DFT results

Task: estimate the GFN1-xTB (tight binding) result for GaAl2PAs2 (I-4m2).
Answer: B_0 65 GPa

Task: estimate the DFT-PBEsol result for Ba2MgTe2F2 (P-4m2).
Answer: B_0 42 GPa

Q: What does HSEsol give for YCuTl5 (P4/mmm)?
A: The B_0 is 56 GPa.

Task: estimate the MACE-MPA-0 (machine-learned potential) result for Ba3Ga3Ge2SbO14 (P321).
Answer: B_0 88 GPa

Task: estimate the DFT-r2SCAN result for La4Ni3PtZn2 (Cm).
Answer: B_0 80 GPa

Q: What does DFT-PBEsol give for SrGe3Si (I4mm)?
A: The B_0 is 58 GPa.

Task: estimate the DFT-PBEsol result for Al2GaB2P5 (Cm).
Answer: B_0 106 GPa

Task: estimate the PET-OMat-S (machine-learned potential) result for Ga4In (C2/m).
Answer: B_0 44 GPa

Task: estimate the DFT-PBEsol result for HfSnO4 (Cmmm).
Answer: B_0 209 GPa

Q: What does DFT-HSE06 give for Ta3Nb5Pt2 (Amm2)?
A: The B_0 is 206 GPa.

Q: What does DFT-PBEsol give for Be2CdHgSe4 (I-4)?
A: The B_0 is 64 GPa.

Task: estimate the DFT-PBEsol result for Ti2VAg (P42/mmc).
Answer: B_0 149 GPa

Task: estimate the PET-OMat-S (machine-learned potential) result for Ca2PdInN (P4/mmm).
Answer: B_0 66 GPa

Q: What does DFT-PBEsol give for rock-salt YSb (Fm-3m)?
A: The B_0 is 66 GPa.
In experiments on it, the bulk modulus is 66 GPa (NaCl type).

Q: What does DFT-PBEsol give for Ba6Sr2CaZn3 (Cmm2) (remark: doubtful: it relaxed to a cell whose proportions differ from the given one's by over 8%)?
A: The B_0 is 14 GPa.

Task: estimate the DFT-r2SCAN result for BeCd3Se2Te2 (C2).
Answer: B_0 50 GPa